Computed values

RbLiBeTe2 (space group I-4m2) by r2SCAN with spin–orbit coupling → r2SCAN Eg w/ SOC 2.31 eV